Computed values

Calculations on the band of the bend of OH bonded to Si (2 modes per cell) at the reacting site before the step O-HfI3* + H2S → O-HfI2(SH)* + HI (earlier: HfI4 binds at O-H and loses I as HI) on α-cristobalite SiO2(101) surface with 4.9 single silanol groups per nm² (supercell cross-section 1.6 nm²) with rev-vdW-DF2 (remark: not checked against measurements) yield an IR intensity per cell with the field normal to the surface of 110 km/mol.